HgAlW2O8 in C2/c
functional: PBEsol
mean distance from the Hg site to its 6 nearest neighbours: 2.436 Å

HgSb4 in P21/c
functional: PBE
mean distance from the Hg site to its 6 nearest neighbours: 3.275 Å

monoclinic ordered Mg0.75Hg0.25F2 in C2/m, No. 12
functional: PBEsol
mean distance from the Hg site to its 6 nearest neighbours: 2.283 Å